DFT results

compound; symmetry; case; theory; remark; result
Hf3SSe5; Cm; sheet, 2 layers; rev-vdW-DF2; -; CBM depth below vacuum 5.2 eV
ThCr2Si2-type BaZn2P2; -; As dopant on a P site, 1-in-10 replacement; PET-MAD-S 1.6 (machine-learned potential); -; energy of substitution 0.1 eV
ordered Cd0.6Zn0.4O; R-3m; neutral Cd-on-Zn antisite, 30-atom simulation cell, with respect to the elemental phases; vdW-DF-cx; doubtful: it includes the strain energy of another functional's geometry; ΔEf 0.8 eV
MgZnO2; P3m1; Li substituting for Mg, 1 in 9; PBE; -; "a-axis length 3.287 angstrom; c lattice constant 5.216 angstrom; mean dopant-site bond length (CN = 4) 2.016 angstrom; relative variation of the volume per atom -0.647 %"
Sn3PtSe8; P-3m1; neutral Sn interstitial, 36-atom cell, from the pure elements; SCAN; doubtful: it includes the strain energy of another functional's geometry; ΔEf 0.8 eV
ordered In0.5Ga0.5S; P3m1; -; MACE-MPA-0+D3(BJ) (machine-learned potential); -; "C44 10.22 GPa; polycrystalline Poisson's ratio ν (Hill average) 0.231"
Li2ClBr; R-3m; neutral Br-on-Cl antisite, 28-atom cell, from the pure elements; PBE; -; ΔEf 0.5 eV
ordered Ge0.25Sn0.25Si0.5O2; Immm; -; r²SCAN; doubtful: it includes the strain energy of another functional's geometry; energy relative to the composition-weighted average of GeSi3O8 and GeSn3O8 in their Immm forms 79.75 meV atom⁻¹
δ-Ni2Si; -; Au dopant on a Ni site (site 2 of 2), with 12.5% gold; PBEsol; -; mean density of states in a window of roughly ±0.4 eV centred on EF 0.426 states/eV per atom
B4N3P; R-3m; sheet, 2 layers; r2SCAN+D3(BJ); -; cleavage energy Ecl 0.3 J/m2
tetragonal GeO2; -; (110)-oriented surface, 9.4 Å thick; PBEsol; -; specific surface energy 1.1 J/m2
MoNi; P4/mmm; (110)-oriented surface, 5.5 Å thick; rSCAN; doubtful: it includes the strain energy of another functional's geometry; specific surface energy 2.8 J/m2
ordered Si0.25Ge0.75O2; P3m1; -; PBE; doubtful: the cell and its end members may not have kept one structure; energy relative to the composition-weighted average of SiO2 and GeO2 in their P63/mmc forms 11.34 meV atom⁻¹
HfTa2C3; P2/m; -; r²SCAN; -; formation energy from the elements -0.9 eV/atom
CdSnS2; R3m; ultrathin sheet, 3-layer; PBE+D3; -; theoretical bandgap energy 0.0 eV
Sc2In; P63/mmc; (10-10) surface, 13.0 Å film; PBEsol; -; specific surface energy 1.4 J/m2